Calculated properties

Q: What does BEEF-vdW give for the (1 1 0) surface plane of Pd₈In intermetallic (I4/mmm) (film thickness 17.6 Å)?
A: The density of states within about 0.2 eV of the Fermi level is 1.243 states/eV per atom.

Task: estimate the HSE06 result for the (100) surface of TaNb2Si2 (P4/mbm) (10.0 Å film).
Answer: density of states within about 0.2 eV of the Fermi level 0.403 states/eV per atom